DFT results

With PBE0-D4//rev-vdW-DF2, we obtain for gaseous GaC12H26NO3 in the saturated vapor over solid Ga2(C11H23NO3)2(Me)2 (C11H23NO3 has SMILES COCCN(CC(C)(C)[O-])CC(C)(C)[O-]) (hypothetical molecular crystal isostructural with the Al analogue, space group P-1, 1 f.u. per primitive cell) (remark: the same calculation in rev-vdW-DF2 missed its lab check on differences between like compounds; melting and decomposition are ignored; this method overstates metal-organics' vapor pressures, on average over tenfold) a mole fraction at T(P_vap = 1 Torr) of 0.018. With r2SCAN+rVV10//rev-vdW-DF2, we obtain for gaseous Zn2(C17H32N3)2(Et)2 in the saturated vapor over solid Zn2(C17H32N3)2(Et)2 (C17H32N3 has SMILES CCN(CC)C(=NC1CCCCC1)[N-]C1CCCCC1) (molecular crystal, space group P-1) (remark: the same calculation in rev-vdW-DF2 missed its lab check on differences between like compounds; melting and decomposition are ignored; a very soft mode may overstate the entropy and pressure) a mole fraction at T(P_vap = 1 Torr) of 0.0013. With rev-vdW-DF2, we obtain for gaseous TiC10H24N2O4 in the saturated vapor over solid Ti2(dmae)4(C2H4O2)2 (C2H4O2 has SMILES [O-]CC[O-]) (crystal of discrete molecules packed in P-1, 1 f.u. in the primitive cell) (remark: this method missed its lab check on differences between like compounds; melting and decomposition are ignored; this method overstates metal-organics' vapor pressures, on average over tenfold; this functional's sublimation energies depend on the pseudopotentials) a mole fraction at T(P_vap = 1 Torr) of 0.99.